First-principles data

formula & space group & system & theory & calculated E_g^dir [eV] & hole effective mass m_h* harmonically averaged over directions [m₀] \\
\hline
triclinic ScPS4 (scandium thiophosphate) & P-1 & two-dimensional (2D) nanosheet, 2 layers thick & HISS & 3.550 & 1.414 \\